With r2SCAN meta-GGA, we obtain for O2Pd6Ra9 (R-3, rhombohedral) a bulk modulus B of 28 GPa. Calculations on AuO32Ti15 (P-1, triclinic) with r2SCAN meta-GGA yield a ρ of 4.68 g/cm3, an energy relative to competing phases of 43 meV/atom and an energy of cohesion of 6.51 eV atom⁻¹. With r2SCAN meta-GGA, we obtain for Bi2Ca2Mg2O9 (P-3c1, trigonal) a ΔEf of -2.1 eV atom⁻¹. With r²SCAN+rVV10, we obtain for the (310) surface of Ca4LaAsTe4 (I4/m) a surface energy σ of 0.5 J m⁻². With the study of a defect (r²SCAN, along one configuration coordinate), we obtain for P on S's site in Li3Ba3CuZnGe2SiS12 (P1) a total Huang-Rhys (HR) factor of the defect centre of 10.1. Calculations on B6Fe7Ni16 (F-43m, cubic) with r2SCAN meta-GGA yield a modulus of rigidity of 84 GPa and a Young's modulus E of 223 GPa. Calculations on FeMoP (P4/nmm, tetragonal) with r2SCAN meta-GGA yield a ΔEf of -0.4 eV atom⁻¹. With G0W0 with spin-orbit coupling, we obtain for barite (BaO4S) a theoretical electronic band gap of 9.6 eV. With r2SCAN meta-GGA, we obtain for the (111) surface of PtAg3 (Pm-3m) a work function Φ of 4.7 eV. With r2SCAN meta-GGA, we obtain for C2NbZr (P63/mmc, hexagonal) (anion: C) an energy change on hydrolysis to give CH4 of -2.41 eV per H₂O. With r2SCAN meta-GGA, we obtain for YRu2Si2 (I4/mmm) an average vacancy-set energy of 3.09 eV. With r2SCAN meta-GGA, we obtain for a (310)-oriented Ag3BrS surface (Cmcm, orthorhombic) (remark: perhaps lowered by a distortion) a surface energy σ of 0.2 J m⁻².